Calculated properties

With r²SCAN+rVV10, we obtain for VSb<sub>2</sub>Se<sub>4</sub> (space group C2/m) a stiffness matrix element C<sub>11</sub> of 52.3 GPa, a stiffness matrix element C<sub>12</sub> of 28.4 GPa, a stiffness matrix element C<sub>13</sub> of 17.1 GPa, a stiffness matrix element C<sub>22</sub> of 93.7 GPa, a stiffness matrix element C<sub>23</sub> of 16.6 GPa and a stiffness matrix element C<sub>33</sub> of 23.5 GPa.
Calculations on Ba2Pd6BAs (space group R-3m) with r²SCAN yield a real part ε<sub>1</sub> of the complex permittivity for 633 nm light of 1.1 and an imaginary part of the dielectric function at 633 nm of 18.